Computed values

Calculations on BaAgSn (space group Imm2) with r2SCAN yield an elastic constant C11 of 88.8 GPa, an elastic constant C12 of 23.0 GPa, an elastic constant C13 of 27.7 GPa, an elastic constant C22 of 57.6 GPa, an elastic constant C23 of 27.4 GPa and an elastic constant C33 of 68.5 GPa. Calculations on CsVMoF6 (space group Imma) with r2SCAN+U yield an average spin moment per V atom including induced moments of 3 Bohr magnetons and an average spin moment per Mo atom including induced moments of 3 Bohr magnetons. Calculations on Cs2ZrBi2 (space group Ibam) with r2SCAN+rVV10 yield a cesium electric field gradient (Vzz) of -3.20 ×10²¹ V/m², a η of the EFG at Cs of 0.74, an abs(CQ) for Cs of 0.266 MHz, a max. NQR freq. (Cs) of 0.054 MHz, a zirconium electric field gradient (Vzz) of -6.66 ×10²¹ V/m² and a η of the EFG at Zr of 0.10. Calculations on C11H12N2S (space group P-1) with r2SCAN+rVV10 yield a distance between the nearest carbon and hydrogen atoms of 1.08 angstrom, a distance between the nearest carbon and nitrogen atoms of 1.32 angstrom and a distance between the nearest carbon and sulfur atoms of 1.74 angstrom.